crystal, symmetry, system, method, remark, surface energy per unit area [J/m2]
CaBi2O4, C2/m, "(001)-oriented surface, thickness t = 6.1 Å", LDA, doubtful: it includes the strain energy of another functional's geometry, 0.36
SnSi3C, R3m, "(11-20) surface, 5.5 Å film", r²SCAN, -, 0.91